Calculated properties

CaAu2AsTe in P3m1 | DFT-r2SCAN | volume per atom 25.5 Å³/atom
PtGa in #194 | DFT-r2SCAN | volume per atom 16.9 Å³/atom
Ir3Ge7 in #229 | DFT-r2SCAN | calculated energy band gap 0.00 eV [experiment: band gap 0 eV (a metal, no gap)]
HfSn2F8 in #12 | r²SCAN+rVV10 | formation energy -3.16 eV/atom
MgSb2S4 in #12 | DFT-r2SCAN | K0 21 GPa
Sb2TeSe2 in #160, H interstitial defect | the study of a defect (r²SCAN+rVV10, against HSE06's band edges) | defect formation enthalpy at mid-gap EF under the growth conditions most favourable to the defect 1.34 eV
PrCdPSe in #156 | DD-r²SCANH (remark: 4f levels left out) | minimum direct energy gap less the fundamental gap with the dielectric-dependent hybrid DD-r²SCANH 0.67 eV
Cu3MnS4(100) slab in #215 | DFT-r2SCAN | surface energy per unit area 0.54 J/m^2
NiCu2N in #123 | DFT-r2SCAN | calculated energy band gap 0.00 eV
NaZr2N3 in #71 | DD-r²SCANH with spin-orbit coupling | minimum direct energy gap less the fundamental gap with the dielectric-dependent hybrid DD-r²SCANH 0.23 eV
Rb2Sn2O3 in #199 | DFT-HSE06 | calculated min. direct gap 2.15 eV | calculated fundamental gap including spin–orbit effects 2.02 eV
Hf6Pb4B3 in #164 | DFT-r2SCAN | volume per atom 20.2 Å³/atom
C15 SrIr2 | r²SCAN, from the Fermi surface | mean plasma energy ħω_p 3.58 eV
TlNb8P4Se8 in #187 | r²SCAN+rVV10 | E_compound − E_competing phases 18 meV/atom
TaNbO5 in #9 | r²SCAN+rVV10 | density ρ 7.08 g cm⁻³ | E_compound − E_competing phases 0 meV/atom | energy of cohesion 7.23 eV/atom
BeGeAs2 in #33, H interstitial defect | r²SCAN+rVV10, against HSE06's band edges | donor transition level below the conduction band minimum 0.56 eV | acceptor ionization energy ΔEA from the valence band edge 0.53 eV | energy separation between the deepest defect level and the nearest band edge 0.53 eV | defect formation energy of interstitial hydrogen in the +1 charge state for EF at the top of the valence band 1.68 eV